[PET-OMAD-S (machine-learned potential)] orthorhombic LiGaSTe in No. 24 (remark: without LO-TO splitting): top zone-centre optical mode = 347 cm-1
[PBEsol] trigonal BaInGeH in No. 156: elastic tensor component C13 = 23.60 GPa, elastic tensor component C33 = 50.08 GPa, elastic tensor component C44 = 37.21 GPa, ν_VRH = 0.200, longitudinal wave speed cL in a polycrystal = 3.851 km s⁻¹, transverse wave speed cT in a polycrystalline solid = 2.359 km s⁻¹
[optB86b-vdW] NbNiGe in P4/nmm: average DOS within approximately ±0.2 eV of the Fermi level = 0.853 states/eV per atom
[Stillinger-Weber (force field)] trigonal CdHg5Te6 in No. 156, uniaxially strained by +0.8% along [0001]: atomic volume = 33.9 Å^3/atom
[HSE06] half-Heusler LiZnAs in F-43m, at 4.5 GPa: theoretical band gap = 1.58 eV; vs measured: LiZnAs (F-43m) at ambient pressure: band gap 1.51 eV
[PBEsol] monoclinic Pb3ZnSn2S6 in No. 12: E_form = -0.51 eV/atom
[PBEsol] Ta2W3Ge in R-3m: incompressibility = 258 GPa
[HISS+SOC] trigonal NbMoSe3Te in No. 156: theoretical band gap = 0.00 eV
[PET-OMAD-S (machine-learned potential)] CdZn3Se3Te in Cm: E_form = -0.54 eV/atom
[r2SCAN] orthorhombic PbCdSn2Se4 in No. 47: cell parameter a = 4.196 Å, cell parameter along the b axis = 6.034 Å, unit-cell parameter c = 8.435 Å, density ρ = 6.787 g/cc, average nearest-neighbor distance ⟨dNN⟩ = 2.926 Å, shortest Sn–neighbor distance in the first coordination shell = 2.944 Å
[HISS] monoclinic MgGe4O9 in No. 5: atomic volume = 11.4 Å^3/atom
[HSE06] tetragonal SrZn2SnGe in No. 107: average DOS within approximately ±0.2 eV of the Fermi level = 0.186 states/eV per atom
[LDA] monoclinic BiSbSTeSe in No. 8: atomic volume = 27.4 Å^3/atom
[PBEsol] hexagonal NaCuS in No. 194: atomic volume = 17.6 Å^3/atom
[CAM-B3LYP] SrGeN2O8 in C2/m: theoretical Eg (direct) = 8.472 eV
[HSE06] L12 Pt3In in No. 221, uniaxially strained by +1.2% along [001]: average DOS within approximately ±0.2 eV of the Fermi level = 0.598 states/eV per atom, avg. Fermi velocity vF = 4.901 10⁵ m/s, E(ε) − E(0) = 1.266 meV atom⁻¹, σ_uniaxial (tensile > 0) = 2.039 GPa
[SCAN+rVV10] triclinic CdAlCl4 in No. 2: atomic volume = 26.4 Å^3/atom
[HSEsol] rhombohedral HfSnPtSe6 in No. 146, ε_biax = +2.4% in the (0001) plane, all other strains zero: theoretical Eg (direct) = 1.592 eV
[vdW-DF3-opt2] BeHgS2 in P-4m2: theoretical Eg (direct) = 1.010 eV
[HSE06] rhombohedral BaAu3Si in No. 160 (remark: doubtful: it includes the strain energy of another functional's geometry): E_form = -0.54 eV/atom
[LDA (VWN)] Sc2NiZn in P4/mmm: average DOS within approximately ±0.4 eV of the Fermi level = 0.730 states/eV per atom
[PBEsol] orthorhombic Li2GeSSe2 in No. 36: lowest optical phonon frequency at Γ (imaginary shown as negative) = 49.00 cm-1, average ε∞ = 5.653, direction-averaged n(0) = 2.377
[r2SCAN] rhombohedral YScIn2N4 in No. 160: atomic volume = 12.9 Å^3/atom
[PBEsol] tetragonal CuAl3P2Se2 in No. 115: E_form = -0.58 eV/atom
[HSE06] trigonal La2AgGa3 in No. 156, under an applied pressure of 1.5 GPa: average DOS within approximately ±0.2 eV of the Fermi level = 0.153 states/eV per atom
[MACE-MPA-0 (machine-learned potential)] rhombohedral BaIrNiGa in No. 160: incompressibility = 73 GPa
[rVV10] rhombohedral SiCl3 in No. 148, under an applied pressure of 6 GPa: atomic volume = 21.9 Å^3/atom
[rev-vdW-DF2] La2Pd2SnAs in P-6m2: atomic volume = 24.6 Å^3/atom
[PBEsol] tetragonal Ti3CuZn2 in No. 123: incompressibility = 127 GPa
[r2SCAN+rVV10] monoclinic TaIn2F8 in No. 12 (remark: without LO-TO splitting): top zone-centre optical mode = 716 cm-1
[PET-MAD-S 1.6 (machine-learned potential)] InGa3As2Sb2 in Amm2: Debye temperature (elastic) = 260.2 K
[HSE06] monoclinic K2NaGaI4 in No. 10 (remark: doubtful): electron effective mass m* = 0.52 m_e